DFT results

At the DFT (PBE) level, ordered RbAl0.25Ga0.75O2 [No. 115] (remark: doubtful: it includes the strain energy of another functional's geometry) shows a mixing energy relative to RbAlO2 and RbGaO2 in the Fd-3m structure of 0.110 meV per atom.
At the DFT (PBEsol) level, ordered RbAl0.75Ga0.25O2 [No. 115] (remark: doubtful: the cell and its end members may not have kept one structure) shows a mixing energy relative to RbAlO2 and RbGaO2 in the Fd-3m structure of -0.681 meV per atom.